First-principles data

GaN (gallium nitride), N self-interstitial (N(i)), charge 0, spin 1/2, about Cs symmetry, nucleus: Ga with 4 N at 1.88 to 1.94 Å, 1.88 Å from the atom with the most spin | PBEsol on HSE06 geometries (remark: the isotropic part lacks core polarization) | gallium-69 contact hyperfine constant -63.8 MHz | b(⁶⁹Ga) (axial hf term, A∥ = a + 2b) -1.56 MHz